Computed values

PBEsol predicts that rutile TiO2 with 2 Ga for Ti and 1 O vacancy in 8 formula units (lowest arrangement found, (110) film at 0% biaxial strain, space group P1, the ideal rutile cell's axes a ≤ b, single domain at 0 K and fixed strain) (remark: the same calculation in r2SCAN+rVV10 missed its lab check; functionals disagree on whether it's polar; for one orientation of the dopants; the cell is polar, so this may be a frozen ferroelectric's response; undoped rutile TiO2 comes out much too soft) has a min. principal dielectric constant (static) of 56.0, a second-largest eigenvalue of the total (electronic + ionic) dielectric tensor of 93.4 and a highest principal value of the static permittivity tensor of 133.
DD-r2SCAN predicts that the germanium-vacancy pair (Ge_{Si}–V_{N}) in β-Si3N4 (3-coordinate N site, mean N–Si bond length 1.74 Å, spin-only moments 0 μB (charge -1) and 1 μB (charge -2), charge -1 in a higher-lying local minimum) has a configuration coordinate displacement ΔQ for the -1/-2 transition of 2.00 amu^½ Å and a largest atomic displacement between the -1 and -2 charge states of 0.20 Å.
r2SCAN predicts that H interstitial near the amorphous HfO2/amorphous SiO2 interface (amorphous HfO2 layer, 3.8 Å away from interface 1, bonded to 1 oxygen when the charge is +1 and to 3 hafnium when it is -1) (remark: one site in one model; the same calculation in HSE06 missed its lab check) has a (+1/-1) charge transition level above the VBM of amorphous HfO2 of 3.11 eV.
PBE0-D3(BJ) on r2SCAN+rVV10 geometries predicts that the reaction Si-O + H2S → Si-SH + H-O of one molecule with one Si-O bond in amorphous SiO2 (at one 1.64 Å bond picked for a low product, with the attacked Si bonded to 4 O, and the leaving O to 2 Si at an angle of 128° to the bond) (remark: the same calculation in r2SCAN+rVV10 missed its lab check on reaction energies; a learned potential made the glass) has a reaction energy relative to the gas-phase molecule and the pristine glass (negative = exothermic) of -0.14 eV.
r2SCAN+rVV10 predicts that initially bare RuAl(110), after adsorbing 4.0 Cl per nm² (1.00 nm² cell) (remark: r2SCAN+rVV10's magnetism here may be an artefact) has a mean Bader charge (added Cl bonded to 1 Al and 2 Ru) of -0.67 e, a mean Cl-Ru bond length (added Cl bonded to 1 Al and 2 Ru) of 2.509 Å and a mean Cl-Al bond length (added Cl bonded to 1 Al and 2 Ru) of 2.365 Å.
r2SCAN gives Ta in Im-3m, No. 229 (constant hydrostatic P = −2 GPa, tension ∥ [111], other σ_ij relaxed, σ and ε referenced to the state under P alone) a transverse strain ε_⊥ orthogonal to [1-10] and the load under an applied tensile strain of 1% of -0.3 %, a transverse strain ε_⊥ orthogonal to [1-10] and the load under an applied tensile strain of 2.5% of -0.8 %, a transverse strain ε_⊥ orthogonal to [1-10] and the load under an applied tensile strain of 5% of -1.6 %, a transverse strain ε_⊥ orthogonal to [1-10] and the load under an applied tensile strain of 7.5% of -2.4 % and a transverse strain ε_⊥ orthogonal to [1-10] and the load under an applied tensile strain of 8.8% of -2.9 %.
LC-ωPBE-D3(BJ)/SMD//B3LYP-D4 gives the acidic hydrolysis of Si(OH)3-OH at the Si-O bond by H3O⁺ in aqueous solution (1 M etchant, 3 more waters treated explicitly, associative channel) (remark: this method missed its lab check; the change with temperature is unreliable; probably too high, as the hydronium must stay beside the bond) a log10 k (Eyring, per bond, k in s⁻¹, 80 °C, 1 M etchant) of 1.0 and a log10 k (Eyring, per bond, k in s⁻¹, 160 °C, 1 M etchant) of 1.5.
PBEsol ΔSCF on r2SCAN+rVV10 geometries predicts that a C atom (bonded to 3 H and Si; one of 3 alike) of intact adsorbed SiMe3(NMe2) on bare Co(0001) slab (at a coverage of 1.19/nm²) (remark: not checked against measurements; the hole is probably overscreened in this small cell) has a C 1s core-level shift vs. C bound to 3 H and Si in gas-phase DMATMS after adding the work function of the adsorbate-free surface of -0.63 eV.